Calculated properties

HSE06 run on M-YTaO4 in C2/c, +2% uniaxial strain along [100] finished: longest distance from O to its first shell of neighbours = 1.928 Å, mean transverse strain = -0.630 %
r2SCAN+D3(BJ) run on orthorhombic AsOF in Pna2₁, +2% uniaxial strain along [001] finished: longest distance from O to its first shell of neighbours = 1.802 Å, mean transverse strain = -0.532 %